Simulation summary

amorphous Si3N4 with 4.3 NH2 and 4.3 NH per nm², reaction N-H* + Ir(MeCp)(chd) → N-Ir(chd)* + MeCpH (Ir(MeCp)(chd) = (1,3-cyclohexadiene)(methylcyclopentadienyl)iridium), 1.16 nm² cell / HSE06-D3(BJ)//r2SCAN+rVV10 (remark: not checked against measurements; includes a surface proton's move; its edge-sharing tetrahedra may be unusually reactive; one patch of a glass that a learned potential made; the slab has a lower form) / reaction energy (from the separated reactants to the adsorbed products): 0.22 eV / reaction energy (from the separated reactants to the separated products): 0.79 eV / desorption energy of the gaseous product: 0.58 eV
clean Pt(111), reaction [C4H7O]* + MoO2Cl2 → Cl* + [C4H7O]MoO2Cl* at a full inhibitor layer of butanal (bound by butanal → C4H7O* + ½ H2; 5.4 per nm²), less one molecule per cell,, 1.67 nm² of surface per supercell / optB88-vdW//r2SCAN+rVV10 (remark: not checked against measurements; the reference layer relaxed to a lower form) / reaction energy (from the separated reactants to the adsorbed products): 0.13 eV
aminated monoclinic HfO2(001), with 3.8 bridging NH2 and 3.8 bridging OH per nm², reaction MoO2Cl2 → MoO2Cl(H)* + Cl* (addition of the surface's O-H to its oxo ligand, with what it took from the surface in brackets, in which further bonds part too), 1.06 nm² cell / HSE06-D3(BJ)//r2SCAN+rVV10 (remark: not checked against measurements; other bonds change too; the slab has a lower form) / reaction energy (from the separated reactants to the adsorbed products): -1.83 eV
clean Ru(0001), reaction [C6H5FN]* + Ru(tmm)(CO)3 → [C6H5FN]Ru(tmm)(CO)2* + CO (Ru(tmm)(CO)3 = tricarbonyl(trimethylenemethane)ruthenium) at a full inhibitor layer of FC6H4NH2 (bound by FC6H4NH2 → C6H5NF* + ½ H2; 2.5 per nm²), 1.57 nm² of surface per supercell / optB88-vdW//r2SCAN+rVV10 (remark: not checked against measurements) / reaction energy (from the separated reactants to the adsorbed products): -1.26 eV / reaction energy (from the separated reactants to the separated products): 0.54 eV
amorphous SiO2 with 4.1 OH per 100 Å² of surface, reaction O-[C3H9Si]* + Co(iPr-amd)2 → O-Co(iPr-amd)* + [C3H9Si]iPr-amd (Co(iPr-amd)2 = bis(N,N'-diisopropylacetamidinato)cobalt) at a full inhibitor layer of (dimethylamino)trimethylsilane (bound by SiMe3(NMe2) + H* → SiC3H9* + C2H7N; 2.8 per nm²), 1.45 nm² of surface per supercell / r2SCAN+rVV10 (remark: not checked against measurements; one patch of a glass that a learned potential made; the slab has a lower form) / reaction energy (from the separated reactants to the adsorbed products): 1.57 eV
bare Cu(111), reaction Ru(EtCp)(dmpd) → C14H19Ru* + H* (by C-H scission; Ru(EtCp)(dmpd) = (2,4-dimethylpentadienyl)(ethylcyclopentadienyl)ruthenium) at a full inhibitor layer of 3-hexyne (bound by hexyne → C6H9* + ½ H2; 2.7 per nm²), less one molecule per cell,, 1.48 nm² cell / r2SCAN+rVV10 (remark: not checked against measurements; the inhibitors move aside, over an unknown barrier) / reaction energy (from the separated reactants to the adsorbed products): -0.17 eV
Cu2O(100) with 5.6 bridging OH per nm² (a model of copper's native oxide), carrying the product of O-H* + Mo(NMe2)4 → O-Mo(NMe2)3* + HNMe2, reaction Mo(NMe2)3* + H2 → MoH(NMe2)2* + HNMe2, 1.43 nm² cell / optB88-vdW//r2SCAN+rVV10 (remark: not checked against measurements) / reaction energy (from the separated reactants to the adsorbed products): 0.05 eV
product state of O-H* + Mo(C6H6)2 → O-Mo(C6H6)(C6H6·H)* on amorphous Ta2O5 with 4.7 OH per nm², reaction Mo(C6H6)(C6H6·H)* + H2 → MoH(C6H6)(C6H6·H)* + H* (with that H on an atom that held the fragment), 1.27 nm² of surface per supercell / rev-vdW-DF2//r2SCAN+rVV10 (remark: not checked against measurements; a product has no bond to the surface, and might desorb; one patch of a glass that a learned potential made; other bonds change too; the slab has a lower form) / reaction energy (from the separated reactants to the adsorbed products): 0.03 eV